First-principles data

compound, symmetry, theory, electron effective mass [m_0]
orthorhombic Pb3O5S, Cmc21, r2SCAN+rVV10, 0.98
trigonal Ni2RaF6, P-31m, r2SCAN+U, 24.00
C15H18NOP, P21, r2SCAN+rVV10, 7.30
triclinic Sn2Si2O7, P-1, DFT (r2SCAN), 2.00